| Formula | System | Method | Remark | Dissociation energy at 0 K [eV] |
|---|---|---|---|---|
| fragmentation of gaseous VBr⁺ to V⁺ and neutral Br | - | ωB97M-V//ωB97X-D3(BJ) | not checked against measurements; includes a large, rough spin-orbit shift | 2.84 |
| the gas-phase dissociation NiF(dmamp)⁺ → Ni(dmamp) + F⁺ | dmamp: 1-dimethylamino-2-methyl-2-propoxo | ωB97M-V//ωB97X-D3(BJ) | not checked against measurements | 14.33 |
| gas-phase dissociation BBr3(SMe2)⁺ (in loosely held pieces) → BBr3⁺ + Me2S | - | ωB97M-V//ωB97X-D3(BJ) | not checked against measurements; DFT may falsely share the charge between the ion's pieces | 2.26 |
| NH2⁺ formation by elimination of neutral Ru(NH2)2 from gas-phase Ru(NH2)3⁺ | - | ωB97M-V//ωB97X-D3(BJ) | not checked against measurements; a ground state's spin is unsure | 6.73 |
| gas-phase dissociation Bi(OMe)⁻ → Bi⁻ + OCH3 | - | ωB97M-V//ωB97X-D3(BJ) | not checked against measurements | 2.36 |
| the gas-phase dissociation HfBr(NMe2)3⁺ → HfBr(NMe2)2⁺ + NMe2 | - | ωB97M-V//ωB97X-D3(BJ) | not checked against measurements | 2.71 |
| gas-phase dissociation PCl2(NEtMe)⁻ → PCl2 + NEtMe⁻ | - | ωB97M-V//ωB97X-D3(BJ) | not checked against measurements | 3.30 |
| gas-phase dissociation Mo(MeCp)(CO)2(NO)⁺ → Mo(MeCp)(CO)(NO) + CO⁺ | - | ωB97M-V//ωB97X-D3(BJ) | not checked against measurements; the double hybrid and the other functionals disagree | 8.95 |